DFT results

r²SCAN+rVV10 predicts that a single W adatom on a 1-ML pseudomorphic Zn overlayer on Cu(100) (remark: the adatom is metastable, as it's lower once it enters or rearranges the surface; functionals disagree on its spin; the added element's arrangement is assumed) has a distance to the nearest Zn atom (at its lowest site) of 2.61 Å, a height above the clean surface's outermost atom (at its lowest site) of 1.92 Å, a Bader charge (at its lowest site) of 0.08 e and a magnitude of its Hirshfeld spin moment (at its lowest site) of 3.55 μB.